Relaxed structures from a DFT study of these cases:
- an O vacancy with added H near the interface of amorphous Al2O3 on SnO(001)
- an O vacancy near the interface of amorphous Al2O3 on SnO(001)

They can include metastable forms and reference structures, such as a clean host or a free molecule. Learned potentials proposed many of the starting structures, and made any amorphous part.

A periodic cell (Al50HO123Sn48, net moment 1 μB), relaxed in r2SCAN+rVV10:
222
Lattice="10.7281 0 0 0 10.7281 0 0 0 28.4067" pbc="T T T"
Sn 7.018 2.034 1.725
Sn 4.451 4.695 1.724
Sn 9.864 4.785 1.702
Sn 7.099 7.423 1.7
Sn 9.647 10.181 1.711
Sn 1.677 2.109 1.758
Sn 1.767 7.513 1.886
Sn 4.248 10.074 1.923
O 8.46 3.416 2.752
O 3.156 6.109 2.845
O 8.528 6.104 2.842
O 0.305 8.863 2.842
O 5.603 0.658 2.889
O 0.245 0.807 2.865
O 3.097 3.413 2.93
O 5.845 6.02 2.853
O 0.493 6.178 2.907
O 5.664 8.699 2.851
O 8.357 8.79 2.897
O 2.912 0.734 2.974
O 8.275 0.749 2.953
O 5.775 3.336 2.951
O 0.405 3.488 2.967
O 2.99 8.771 3.148
Sn 9.697 2.123 4.044
Sn 7.166 4.721 4.008
Sn 9.752 7.472 4.034
Sn 4.365 2.065 4.105
Sn 1.778 4.77 4.082
Sn 4.463 7.349 4.097
Sn 7.006 10.089 4.067
Sn 1.552 10.184 4.127
Sn 7.108 1.935 6.518
Sn 1.748 1.964 6.525
Sn 4.534 4.603 6.527
Sn 9.899 4.646 6.514
Sn 1.8 7.324 6.523
Sn 7.164 7.299 6.52
Sn 4.369 9.966 6.526
Sn 9.728 10.007 6.519
O 0.337 0.629 7.637
O 5.699 0.571 7.637
O 8.528 3.287 7.605
O 3.204 5.958 7.636
O 5.744 8.618 7.631
O 0.374 8.673 7.618
O 3.012 0.591 7.686
O 8.376 0.609 7.715
O 0.475 3.31 7.722
O 3.164 3.273 7.65
O 5.845 3.254 7.734
O 5.891 5.935 7.686
O 0.529 5.992 7.697
O 8.568 5.973 7.654
O 8.428 8.651 7.718
O 3.068 8.636 7.756
Sn 4.43 1.913 8.828
Sn 9.789 1.951 8.81
Sn 1.851 4.631 8.824
Sn 7.221 4.608 8.817
Sn 4.483 7.28 8.822
Sn 9.844 7.317 8.819
Sn 1.684 9.993 8.819
Sn 7.048 9.976 8.823
Sn 1.84 1.77 11.217
Sn 9.988 4.429 11.204
Sn 4.668 4.463 11.248
Sn 1.95 7.167 11.243
Sn 7.179 7.184 11.247
Sn 9.787 9.905 11.224
Sn 7.175 1.798 11.282
Sn 4.436 9.834 11.305
O 0.384 0.479 12.343
O 3.286 3.101 12.331
O 8.675 5.826 12.332
O 0.424 8.51 12.327
O 5.756 0.456 12.437
O 0.589 3.139 12.439
O 8.63 3.144 12.37
O 0.643 5.831 12.428
O 3.314 5.79 12.377
O 5.818 8.513 12.43
O 3.065 0.446 12.478
O 8.425 0.446 12.476
O 5.944 3.137 12.539
O 6.003 5.816 12.456
O 8.497 8.486 12.529
O 3.123 8.479 12.562
Sn 9.928 7.151 13.315
Sn 1.997 4.416 13.483
Sn 4.495 1.793 13.615
Sn 9.888 1.813 13.58
Sn 7.321 4.476 13.59
Sn 4.56 7.13 13.639
Sn 1.728 9.868 13.593
Sn 7.11 9.859 13.609
O 10.483 4.551 15.595
Al 10.41 6.514 15.836
O 1.516 6.245 16.037
Al 1.406 4.502 16.428
O 3.127 8.77 16.414
O 0.127 8.185 16.655
O 8.977 6.05 16.941
Al 1.899 7.703 16.909
O 2.62 3.492 17.038
Al 9.557 4.371 17.075
O 8.908 0.046 17.305
O 0.6 1.581 17.306
O 8.669 2.967 17.615
Al 9.897 9.29 17.605
Al 3.903 9.77 17.558
O 5.888 4.056 17.714
Al 2.224 1.997 17.777
O 3.424 0.689 17.885
Al 9.732 1.515 17.863
O 0.312 4.67 18.03
O 8.341 8.531 17.966
O 5.689 9.404 17.983
Al 7.366 10.207 18.16
Al 7.012 2.972 18.414
Al 8.413 6.843 18.4
O 4.449 6.683 18.491
O 1.766 7.091 18.634
O 6.726 1.229 18.718
O 6.833 6.633 19.017
Al 5.601 7.906 18.98
Al 5.781 5.154 19.051
O 3.083 9.303 19.084
O 0.004 9.432 19.188
Al 0.54 5.874 19.312
O 9.618 1.224 19.593
O 9.514 6.207 19.634
O 2.231 1.937 19.653
Al 3.266 6.17 19.652
Al 3.023 0.265 19.776
O 7.103 4.065 19.899
Al 1.6 8.595 19.89
O 7.7 10.095 19.956
O 1.927 5.019 20.176
Al 6.407 0.702 20.448
O 4.578 5.134 20.419
Al 9.569 10.114 20.423
O 4.555 0.52 20.649
O 5.725 8.406 20.714
Al 2.142 3.307 20.762
O 0.61 7.323 20.787
O 3.04 7.347 21.02
Al 10.027 2.019 21.058
O 1.907 10.002 21.067
O 8.997 8.515 21.329
O 6.2 2.195 21.431
Al 9.63 6.808 21.367
Al 7.272 9.013 21.544
O 0.628 3.041 21.577
Al 7.206 3.626 21.608
O 10.086 0.411 21.832
O 3.588 3.147 21.783
O 8.898 3.157 21.817
Al 4.476 7.951 21.9
Al 4.572 1.72 21.965
Al 1.59 6.446 22.055
O 6.892 10.671 22.102
Al 4.372 4.828 22.194
O 10.704 5.579 22.316
O 8.152 5.962 22.261
O 5.004 6.499 22.7
Al 2.11 9.498 22.733
Al 10.254 3.879 22.893
O 6.089 4.343 22.946
O 2.696 5.286 22.881
H 8.595 5.469 23.046
O 3.872 9.226 22.967
O 6.894 8.274 23.117
Al 6.68 6.439 23.213
O 1.532 7.854 23.224
Al 7.397 0.588 23.624
Al 10.521 0.57 23.552
O 4.381 1.059 23.57
O 1.389 10.627 23.839
O 10.502 2.301 23.91
O 7.306 2.279 24.054
O 8.965 10.674 24.13
O 9.146 4.483 24.209
Al 4.657 9.967 24.395
O 4.038 3.68 24.61
Al 2.688 4.835 24.614
Al 5.875 3.352 24.659
O 6.417 10.403 24.834
O 7.141 6.66 24.887
Al 1.464 7.467 24.941
Al 6.932 8.479 24.947
Al 3.755 1.817 25.115
O 1.075 4.309 25.11
O 5.133 8.396 25.261
Al 8.39 2.955 25.393
O 2.895 6.438 25.409
O 10.666 6.751 25.42
Al 0.507 2.554 25.554
Al 10.085 5.062 25.641
O 2.114 1.862 25.7
O 3.623 10.639 25.675
O 7.022 4.042 25.832
O 1.456 8.923 25.825
Al 1.711 0.008 25.854
O 10.709 0.616 25.95
O 5.33 2.05 25.875
Al 9.118 10.605 25.927
O 8.467 8.878 26.032
Al 4.313 7.212 26.329
O 8.038 1.221 26.367
O 9.848 3.361 26.357
Al 7.064 5.705 26.376
Al 6.335 0.753 26.451
Al 9.592 7.557 26.667
O 8.786 5.967 26.816
O 5.523 6.178 26.976
O 3.435 8.253 27.456
Al 3.896 10.011 27.498
Al 1.604 8.689 27.648
O 5.567 10.477 27.577
O 2.122 10.421 27.699
O 10.667 8.17 27.858

A periodic cell (Al50HO123Sn48, charge -1), relaxed in r2SCAN+rVV10:
222
Lattice="10.7281 0 0 0 10.7281 0 0 0 28.4067" pbc="T T T"
Sn 9.993 4.724 1.642
Sn 7.161 7.378 1.64
Sn 9.732 10.092 1.626
Sn 1.791 1.968 1.715
Sn 7.121 1.955 1.674
Sn 4.564 4.568 1.672
Sn 1.847 7.356 1.824
Sn 4.316 9.939 1.86
O 8.596 3.386 2.705
O 5.683 0.561 2.825
O 0.332 0.701 2.845
O 3.261 5.936 2.828
O 5.943 5.929 2.796
O 8.624 6.073 2.765
O 0.366 8.763 2.768
O 3.225 3.26 2.906
O 0.538 3.383 2.916
O 5.731 8.603 2.876
O 8.422 8.758 2.869
O 2.993 0.592 2.995
O 8.342 0.734 2.975
O 5.906 3.244 2.956
O 0.587 6.072 2.958
O 3.034 8.596 3.152
Sn 7.288 4.66 3.932
Sn 9.803 2.049 3.981
Sn 1.898 4.636 4.038
Sn 9.83 7.409 3.967
Sn 7.083 10.031 4.019
Sn 4.478 1.933 4.055
Sn 4.537 7.224 4.051
Sn 1.619 10.042 4.07
Sn 1.804 1.906 6.521
Sn 7.161 1.911 6.517
Sn 4.591 4.549 6.52
Sn 9.955 4.623 6.504
Sn 1.84 7.272 6.519
Sn 7.204 7.281 6.511
Sn 4.406 9.916 6.524
Sn 9.765 9.984 6.516
O 5.743 0.533 7.618
O 0.382 0.591 7.644
O 8.594 3.279 7.606
O 3.258 5.894 7.629
O 8.62 5.963 7.643
O 0.406 8.635 7.606
O 5.776 8.583 7.645
O 3.06 0.529 7.701
O 8.419 0.6 7.733
O 3.225 3.211 7.653
O 0.54 3.272 7.707
O 5.944 5.899 7.679
O 0.58 5.954 7.719
O 8.461 8.639 7.728
O 5.909 3.216 7.757
O 3.098 8.573 7.763
Sn 4.488 1.864 8.823
Sn 9.848 1.932 8.803
Sn 1.91 4.582 8.811
Sn 7.28 4.589 8.807
Sn 4.526 7.228 8.815
Sn 9.886 7.293 8.811
Sn 1.723 9.942 8.817
Sn 7.088 9.952 8.82
Sn 1.829 1.797 11.284
Sn 4.676 4.495 11.303
Sn 9.99 4.476 11.251
Sn 1.946 7.221 11.299
Sn 7.166 7.228 11.315
Sn 9.759 9.951 11.297
Sn 7.159 1.834 11.354
Sn 4.4 9.862 11.398
O 3.297 3.123 12.344
O 0.354 0.53 12.382
O 8.632 3.188 12.394
O 3.33 5.84 12.378
O 0.644 5.879 12.429
O 8.68 5.874 12.352
O 0.406 8.557 12.353
O 3.036 0.471 12.55
O 5.726 0.488 12.481
O 8.395 0.488 12.534
O 0.59 3.182 12.466
O 6.014 5.839 12.493
O 5.791 8.539 12.491
O 5.95 3.169 12.601
O 8.477 8.529 12.574
O 3.094 8.509 12.655
Sn 9.928 7.191 13.367
Sn 2 4.468 13.536
Sn 9.89 1.877 13.642
Sn 7.331 4.519 13.646
Sn 4.477 1.843 13.683
Sn 4.537 7.149 13.716
Sn 1.698 9.902 13.689
Sn 7.088 9.896 13.676
O 10.507 4.595 15.587
Al 10.435 6.56 15.891
O 1.538 6.285 16.053
O 3.119 8.81 16.362
Al 1.375 4.565 16.55
O 0.129 8.23 16.648
O 8.941 6.084 16.866
O 2.6 3.49 16.965
Al 1.915 7.747 16.964
Al 9.528 4.406 17.056
O 8.911 0.061 17.295
O 0.579 1.621 17.256
O 8.645 2.978 17.522
Al 3.887 9.818 17.535
O 5.838 4.048 17.622
Al 9.899 9.309 17.651
O 3.437 0.745 17.807
Al 2.207 2.014 17.764
Al 9.72 1.54 17.856
O 8.324 8.56 17.935
O 0.263 4.734 18.024
O 5.664 9.413 17.956
Al 7.353 10.222 18.169
Al 6.98 2.979 18.34
Al 8.363 6.868 18.339
O 4.368 6.687 18.445
O 1.713 7.123 18.639
O 6.719 1.24 18.67
O 6.764 6.648 18.873
Al 5.75 5.151 18.977
Al 5.527 7.908 18.959
O 3.018 9.364 19.018
O 10.711 9.414 19.231
Al 0.525 5.912 19.389
O 9.465 6.224 19.542
O 9.605 1.277 19.575
O 2.196 1.94 19.622
Al 3.249 6.158 19.684
Al 3.004 0.289 19.786
O 7.103 4.078 19.764
O 1.946 4.944 20.025
Al 1.661 8.53 19.977
O 7.7 10.138 19.959
Al 6.428 0.789 20.444
O 4.615 5.168 20.404
Al 9.547 10.07 20.453
O 4.566 0.582 20.61
O 5.711 8.415 20.685
Al 2.086 3.311 20.764
O 0.595 7.207 20.825
O 3.062 7.476 20.892
Al 9.969 2.045 21.061
O 1.914 10.051 21.054
Al 9.338 6.664 21.308
O 8.929 8.462 21.298
O 6.229 2.306 21.397
Al 7.21 3.9 21.545
Al 7.224 9.02 21.538
O 0.563 3.061 21.583
O 3.564 3.159 21.73
O 10.032 0.418 21.828
O 8.802 3.133 21.836
Al 4.606 1.791 21.933
O 7.782 5.813 21.855
Al 4.445 7.956 21.873
O 6.842 10.698 22.095
Al 4.325 4.853 22.18
O 10.414 5.527 22.26
Al 1.279 6.428 22.347
O 2.641 5.279 22.734
O 4.959 6.524 22.706
Al 2.101 9.587 22.727
O 3.859 9.254 22.935
Al 10.022 3.893 22.953
O 5.976 4.334 22.995
Al 6.685 6.36 23.141
O 6.91 8.254 23.108
O 1.43 8.028 23.193
Al 10.456 0.608 23.547
O 4.337 1.104 23.533
Al 7.342 0.644 23.612
O 1.339 10.7 23.834
O 10.445 2.326 23.952
H 1.065 5.985 24.021
O 7.238 2.3 24.136
O 8.901 10.703 24.13
Al 4.634 9.99 24.35
O 9.091 4.439 24.397
Al 2.504 4.931 24.546
O 3.889 3.724 24.597
Al 5.778 3.395 24.659
O 6.366 10.433 24.818
O 7.091 6.625 24.86
Al 1.344 7.383 24.881
Al 6.901 8.442 24.915
Al 3.646 1.898 25.045
O 5.114 8.43 25.274
O 1.048 4.249 25.364
O 2.898 6.48 25.402
Al 8.313 3.022 25.452
Al 0.43 2.535 25.632
O 3.54 10.596 25.603
O 2.039 1.813 25.715
O 10.602 6.745 25.694
Al 10.079 5.026 25.781
O 1.338 8.894 25.781
Al 1.627 10.719 25.774
O 5.205 2.07 25.857
O 6.895 4.052 25.905
Al 9.026 10.617 25.921
O 10.63 0.593 25.984
O 8.405 8.88 26.072
Al 4.27 7.223 26.299
Al 6.236 0.779 26.405
O 7.946 1.198 26.436
Al 6.992 5.731 26.383
O 9.764 3.313 26.501
Al 9.497 7.572 26.808
O 8.648 6.003 26.99
O 5.497 6.272 27.052
Al 3.813 10.008 27.344
O 3.36 8.258 27.434
Al 1.528 8.695 27.549
O 5.434 10.568 27.594
O 2.068 10.407 27.676
O 10.602 8.245 27.997

A periodic cell (Al50HO123Sn48, charge -1), relaxed in r2SCAN+rVV10:
222
Lattice="10.7281 0 0 0 10.7281 0 0 0 28.4067" pbc="T T T"
Sn 7.106 1.945 1.696
Sn 1.775 1.992 1.735
Sn 4.542 4.605 1.705
Sn 9.965 4.714 1.669
Sn 7.151 7.363 1.678
Sn 9.72 10.087 1.682
Sn 1.832 7.406 1.877
Sn 4.317 9.965 1.889
O 8.568 3.354 2.733
O 8.604 6.041 2.806
O 0.357 8.771 2.849
O 5.681 0.573 2.875
O 0.326 0.712 2.859
O 3.203 3.309 2.925
O 5.92 5.937 2.851
O 3.237 5.991 2.856
O 5.728 8.611 2.898
O 8.413 8.725 2.904
O 2.987 0.636 3.008
O 8.349 0.692 2.973
O 5.88 3.254 2.953
O 0.511 3.393 2.951
O 0.567 6.083 2.953
O 3.034 8.648 3.188
Sn 9.79 2.044 4.008
Sn 7.265 4.645 3.967
Sn 9.813 7.39 4.012
Sn 4.46 1.965 4.079
Sn 1.873 4.663 4.062
Sn 4.527 7.252 4.092
Sn 7.075 10.019 4.053
Sn 1.621 10.081 4.113
Sn 7.146 1.91 6.546
Sn 9.936 4.616 6.537
Sn 7.186 7.281 6.545
Sn 9.753 9.975 6.549
Sn 1.789 1.925 6.555
Sn 4.571 4.576 6.552
Sn 1.823 7.292 6.552
Sn 4.391 9.942 6.558
O 8.576 3.263 7.635
O 0.391 8.636 7.648
O 0.368 0.594 7.66
O 3.046 0.562 7.735
O 5.729 0.55 7.658
O 3.208 3.243 7.679
O 0.522 3.275 7.746
O 3.237 5.928 7.66
O 5.923 5.915 7.718
O 8.601 5.949 7.667
O 0.561 5.957 7.731
O 5.762 8.599 7.661
O 8.407 0.584 7.751
O 5.892 3.233 7.766
O 3.083 8.607 7.785
O 8.446 8.626 7.757
Sn 9.832 1.923 8.835
Sn 1.891 4.601 8.844
Sn 7.261 4.588 8.838
Sn 4.508 7.255 8.849
Sn 9.868 7.285 8.843
Sn 4.473 1.891 8.856
Sn 1.708 9.96 8.852
Sn 7.074 9.953 8.853
Sn 1.821 1.797 11.334
Sn 4.652 4.527 11.326
Sn 9.977 4.458 11.266
Sn 1.927 7.247 11.347
Sn 7.134 7.246 11.337
Sn 9.749 9.94 11.335
Sn 7.139 1.83 11.379
Sn 4.371 9.901 11.464
O 8.656 5.855 12.342
O 0.338 0.523 12.409
O 3.281 3.159 12.36
O 8.62 3.17 12.411
O 0.621 5.866 12.437
O 3.308 5.872 12.422
O 0.379 8.543 12.4
O 5.712 0.518 12.539
O 0.573 3.173 12.496
O 5.991 5.87 12.521
O 5.765 8.567 12.517
O 3.019 0.509 12.643
O 8.379 0.47 12.555
O 5.942 3.206 12.583
O 8.448 8.51 12.603
O 3.07 8.542 12.709
Sn 9.894 7.165 13.379
Sn 1.981 4.475 13.559
Sn 7.315 4.527 13.649
Sn 4.471 1.896 13.748
Sn 9.87 1.868 13.669
Sn 7.071 9.902 13.714
Sn 4.523 7.173 13.762
Sn 1.682 9.919 13.768
O 10.459 4.541 15.626
Al 10.378 6.518 15.896
O 1.477 6.241 16.07
O 3.104 8.751 16.327
Al 1.322 4.527 16.58
O 0.084 8.213 16.594
O 8.9 6.041 16.892
Al 1.883 7.727 16.909
O 2.578 3.519 17.033
O 3.485 0.782 17.148
Al 9.482 4.374 17.096
O 8.861 0.062 17.226
O 0.546 1.648 17.2
Al 3.834 9.87 17.441
Al 2.253 1.91 17.585
O 8.606 2.957 17.585
Al 9.822 9.301 17.556
Al 9.694 1.516 17.802
O 5.871 3.981 17.763
O 8.253 8.531 17.783
O 5.603 9.422 17.945
O 0.221 4.731 18.071
Al 7.3 10.192 18.104
Al 8.319 6.881 18.332
Al 6.977 2.879 18.482
O 4.234 6.897 18.471
O 1.651 7.245 18.614
O 6.672 1.14 18.703
O 6.711 6.611 18.845
Al 5.519 7.932 18.965
O 2.865 9.612 18.952
Al 5.851 5.06 19.117
O 10.64 9.518 19.129
Al 0.513 5.989 19.33
O 9.523 1.284 19.532
O 2.247 1.829 19.477
O 9.514 6.435 19.537
Al 3.292 6.223 19.727
Al 1.457 8.717 19.793
O 7.11 4.026 19.946
O 7.706 9.971 19.86
Al 2.94 0.262 20.075
O 1.926 5.065 20.073
O 4.576 5.123 20.369
Al 9.52 10.242 20.413
Al 6.379 0.511 20.466
Al 2.067 3.287 20.534
O 5.674 8.404 20.687
O 4.519 0.55 20.759
O 0.652 7.371 20.774
Al 9.955 2.134 20.97
O 1.853 9.956 21.128
O 3.113 7.27 21.174
O 6.354 2.04 21.326
Al 9.602 7.037 21.307
O 0.549 3.177 21.366
O 9.255 8.826 21.475
O 3.432 3.1 21.595
O 7.858 6.901 21.639
Al 7.382 8.761 21.554
Al 7.131 3.579 21.71
O 10.146 0.575 21.753
O 8.855 3.167 21.844
Al 4.697 1.938 22.025
Al 4.232 4.745 22.145
Al 1.558 6.454 22.073
Al 4.636 7.856 22.051
O 7.01 10.525 22.052
O 10.566 5.678 22.271
H 7.387 4.891 22.734
O 5.114 6.26 22.72
Al 10.133 3.98 22.849
Al 2.087 9.417 22.78
O 5.489 3.635 22.858
O 2.602 5.229 22.936
Al 6.882 6.449 23.036
O 3.832 9.146 23.019
O 6.525 8.341 23.134
O 1.462 7.816 23.269
Al 7.42 0.557 23.544
Al 10.547 0.644 23.452
O 4.374 1.082 23.575
O 10.631 2.361 23.863
O 1.35 10.592 23.85
O 7.305 2.239 24.045
O 9.011 0.002 24.09
O 9.179 4.423 24.31
Al 4.661 9.998 24.331
Al 5.754 3.236 24.645
Al 2.635 4.805 24.686
O 3.905 3.625 24.833
O 7.25 6.709 24.782
O 6.425 10.401 24.81
Al 6.86 8.473 24.922
Al 1.427 7.433 24.968
Al 3.692 1.793 25.15
Al 8.361 3.019 25.324
O 1.07 4.311 25.325
O 2.876 6.438 25.426
O 5.1 8.443 25.357
O 10.65 6.721 25.485
Al 0.47 2.539 25.583
O 3.576 10.594 25.634
O 6.928 4.051 25.727
Al 10.092 5.017 25.718
O 2.063 1.804 25.759
O 1.4 8.902 25.843
Al 1.647 10.718 25.821
O 5.292 1.973 25.903
Al 9.096 10.619 25.877
O 10.679 0.607 26.02
O 8.462 8.886 26.025
Al 7.066 5.717 26.237
Al 4.298 7.186 26.318
Al 6.327 0.691 26.429
O 8.005 1.173 26.408
O 9.785 3.298 26.416
Al 9.56 7.551 26.671
O 8.742 5.956 26.854
O 5.568 6.21 26.937
Al 3.877 9.944 27.355
O 3.394 8.194 27.476
Al 1.574 8.669 27.626
O 5.512 10.468 27.601
O 2.136 10.375 27.724
O 10.651 8.12 27.916

A periodic cell (Al50HO123Sn48, net moment 1 μB), relaxed in r2SCAN+rVV10:
222
Lattice="10.7281 0 0 0 10.7281 0 0 0 28.4067" pbc="T T T"
Sn 7.244 1.77 1.75
Sn 10.061 4.511 1.741
Sn 7.342 7.159 1.738
Sn 9.982 9.882 1.709
Sn 1.91 1.778 1.797
Sn 4.635 4.403 1.81
Sn 2.052 7.103 1.848
Sn 4.55 9.726 1.895
O 5.881 0.374 2.942
O 8.649 3.177 2.854
O 6.06 5.753 2.895
O 8.739 5.857 2.931
O 0.64 8.53 2.871
O 8.676 8.547 2.931
O 3.193 0.389 3.012
O 0.535 0.493 2.998
O 8.548 0.512 2.982
O 3.274 3.056 3.029
O 5.96 3.065 3.027
O 0.585 3.175 3.003
O 0.704 5.84 2.99
O 5.995 8.417 2.979
O 3.407 5.7 3.094
O 3.309 8.418 3.217
Sn 7.368 4.462 4.042
Sn 10.035 7.201 4.039
Sn 4.595 1.724 4.118
Sn 9.933 1.83 4.066
Sn 1.967 4.429 4.145
Sn 1.87 9.822 4.132
Sn 7.306 9.831 4.072
Sn 4.715 7.063 4.163
Sn 1.924 1.745 6.541
Sn 7.274 1.743 6.534
Sn 4.653 4.394 6.549
Sn 10.018 4.454 6.525
Sn 1.955 7.109 6.54
Sn 7.318 7.108 6.532
Sn 4.576 9.764 6.546
Sn 9.94 9.814 6.527
O 0.541 0.426 7.686
O 3.224 0.378 7.709
O 5.904 0.377 7.678
O 8.581 0.427 7.715
O 0.609 3.11 7.705
O 3.293 3.057 7.706
O 5.978 3.058 7.746
O 8.658 3.106 7.652
O 3.326 5.739 7.687
O 6.012 5.74 7.693
O 0.644 5.792 7.713
O 8.69 5.788 7.696
O 5.939 8.421 7.686
O 0.569 8.468 7.655
O 8.622 8.473 7.716
O 3.255 8.427 7.751
Sn 9.96 1.767 8.818
Sn 1.968 4.424 8.836
Sn 7.342 4.423 8.831
Sn 4.634 7.078 8.838
Sn 9.996 7.131 8.828
Sn 1.886 9.788 8.836
Sn 7.256 9.788 8.835
Sn 4.601 1.711 8.85
Sn 10.031 4.359 11.247
Sn 9.876 9.852 11.246
Sn 1.931 1.702 11.288
Sn 7.249 1.705 11.346
Sn 4.706 4.364 11.327
Sn 2.005 7.102 11.285
Sn 7.202 7.076 11.287
Sn 4.508 9.738 11.387
O 0.474 0.433 12.349
O 8.699 5.749 12.349
O 0.488 8.452 12.319
O 3.349 3.018 12.418
O 0.652 3.085 12.441
O 8.69 3.065 12.4
O 3.351 5.722 12.397
O 0.66 5.779 12.403
O 8.551 8.42 12.446
O 5.853 0.346 12.484
O 3.163 0.359 12.528
O 8.526 0.365 12.503
O 6.031 5.702 12.498
O 5.872 8.393 12.485
O 6.009 3.026 12.574
O 3.176 8.4 12.608
Sn 9.964 7.102 13.314
Sn 9.977 1.753 13.627
Sn 2.015 4.377 13.556
Sn 7.378 4.39 13.646
Sn 7.213 9.752 13.642
Sn 4.575 1.703 13.688
Sn 4.591 7.035 13.711
Sn 1.788 9.793 13.659
O 10.417 4.639 15.574
Al 10.334 6.612 15.87
O 1.443 6.349 16.015
O 3.002 8.904 16.342
Al 1.282 4.633 16.526
O 0.011 8.293 16.612
O 8.84 6.142 16.84
Al 1.808 7.818 16.913
O 2.518 3.594 16.998
Al 9.435 4.465 17.043
O 8.795 0.148 17.274
O 0.458 1.752 17.266
O 8.538 3.054 17.526
Al 3.764 9.906 17.52
O 5.709 4.127 17.567
Al 9.761 9.38 17.601
O 3.299 0.825 17.811
Al 2.092 2.114 17.768
Al 9.604 1.615 17.874
O 8.192 8.63 17.888
O 5.543 9.512 17.893
O 0.172 4.824 18.005
Al 7.225 10.314 18.13
Al 6.853 3.065 18.299
Al 8.233 6.937 18.304
O 4.215 6.82 18.392
O 6.605 1.329 18.64
O 1.596 7.22 18.597
O 6.621 6.724 18.806
Al 5.615 5.224 18.928
Al 5.41 8.004 18.888
O 2.915 9.444 19.023
O 10.576 9.531 19.173
Al 0.374 6.032 19.328
O 9.334 6.31 19.519
O 9.5 1.331 19.598
O 2.095 2.051 19.619
Al 3.11 6.28 19.626
O 6.967 4.178 19.71
Al 2.897 0.387 19.774
Al 1.464 8.688 19.883
O 7.563 10.214 19.913
O 1.771 5.122 20.111
O 4.441 5.249 20.329
Al 6.331 0.884 20.428
Al 9.419 10.192 20.44
O 4.455 0.688 20.593
O 5.548 8.524 20.601
Al 1.96 3.424 20.742
O 0.411 7.4 20.727
O 2.856 7.502 20.948
O 1.737 10.139 21.015
Al 9.861 2.126 21.088
O 6.124 2.412 21.344
Al 9.273 6.801 21.303
O 8.804 8.582 21.282
Al 7.128 3.993 21.482
Al 7.086 9.119 21.477
O 0.456 3.171 21.555
O 3.434 3.294 21.718
O 8.728 3.288 21.771
O 7.722 5.913 21.774
Al 4.33 8.069 21.836
O 9.881 0.507 21.868
Al 4.501 1.925 21.888
Al 1.337 6.58 22.047
O 6.803 0.079 22.078
Al 4.185 4.948 22.137
O 10.438 5.723 22.293
O 4.8 6.59 22.603
Al 1.942 9.648 22.682
O 2.478 5.42 22.818
O 3.708 9.398 22.833
Al 9.971 4.049 22.895
O 5.9 4.444 22.898
Al 6.535 6.377 22.996
O 6.648 8.309 22.978
O 1.361 8.006 23.19
O 4.194 1.239 23.472
Al 7.305 0.693 23.642
Al 10.337 0.696 23.598
O 1.235 0.042 23.811
O 10.322 2.445 23.88
O 7.208 2.396 24.082
Al 4.477 10.177 24.245
O 8.837 0.004 24.263
O 8.982 4.577 24.298
O 3.911 3.875 24.549
Al 5.795 3.528 24.622
Al 2.531 4.989 24.555
O 6.833 6.601 24.694
O 6.175 10.588 24.75
Al 6.55 8.402 24.775
Al 1.331 7.627 24.911
Al 3.634 2.047 25.009
O 0.935 4.469 25.076
O 4.797 8.535 25.098
Al 8.286 3.131 25.407
O 2.749 6.578 25.377
Al 0.383 2.732 25.51
O 10.588 6.903 25.486
O 3.466 0.066 25.576
O 2.021 2.059 25.643
Al 9.954 5.224 25.644
Al 1.589 0.211 25.764
O 5.187 2.216 25.804
O 1.33 9.1 25.801
O 10.65 0.905 25.923
O 6.891 4.179 25.888
H 7.435 8.711 26.022
Al 9.103 0.077 26.088
Al 6.2 0.892 26.337
Al 6.97 5.897 26.297
Al 4.181 7.329 26.252
O 7.904 1.367 26.411
O 9.757 3.523 26.41
O 8.677 6.195 26.832
Al 9.74 7.683 26.922
O 9.292 9.346 26.937
O 5.445 6.409 26.967
Al 3.805 10.162 27.275
O 3.374 8.403 27.423
Al 1.605 8.819 27.537
O 5.375 0.042 27.586
O 2.079 10.547 27.705
O 0.364 7.756 28.114
